First-principles data

free-standing α-Ga₂O₃(112̄0) thin film (corundum, R3̄c, 6 cation layers), H₂O adsorbed on both surfaces at 4 per 39 Å² each, indexed to lattice parameters 5.0, 5.0 and 13.4 Å
functional: r²SCAN+rVV10
remark: not checked against measurements
surface stress along the 5.33 Å cell edge (tensile positive): -3.03 N/m
surface stress component perpendicular to the 5.33 Å axis (positive in tension): -1.01 N/m
shear surface stress along the 5.33 Å cell edge (absolute value): 0.23 N/m